Q: What does PBEsol give for Ba8V7O22 in No. 166?
A: The spin polarization near the Fermi level is 37.38 % and the maximum local spin moment is 1.383 μ_B.

Task: estimate the HSE06 result for the (100) face of HfTa2Ge2 in No. 127 (10.4 Å film).
Answer: work function φ 4.41 eV

Task: estimate the MACE-MPA-0 (machine-learned potential) result for a Nb-on-Hf substitution in HfZr2MoN4 in No. 156 (1 in 4).
Answer: substitution energy E_sub 1.21 eV

Task: estimate the HSE06 result for an Al-on-As substitution in Ni7GaAs2 in No. 139 (1 in 10).
Answer: average DOS within approximately ±0.4 eV of the Fermi level 0.283 states/eV per atom

Task: estimate the PBEsol result for SrPdO3 in Cmcm.
Answer: heat of formation -1.51 eV atom⁻¹

Q: What does PBEsol+DMFT give for a (110) film of Co2Pt (about 7 Å thick ({100} on the underlying cubic axes), with Ni for the outermost Co)?
A: The calculated E_g is 0.00 eV.

Q: What does PET-OMat-S (machine-learned potential) give for Ti4Co16CuNi3 in No. 215?
A: The Hill shear modulus is 75.15 GPa, the VRH Young's modulus is 196.4 GPa, the highest phonon frequency at q = 0 for the cell used in the calculation is 392.6 cm^-1, the excess enthalpy over a mechanical mixture of F-43m TiCo4Cu and F-43m TiCo4Ni is -0.365 meV per atom, the Poisson's ratio ν_H in the Hill approximation is 0.307 and the longitudinal acoustic velocity (polycrystalline average) is 5.819 km/s.

Q: What does PBEsol give for the (110) face of Ti3FeRh2 in No. 123 (8.2 Å film)?
A: The work function φ is 4.38 eV.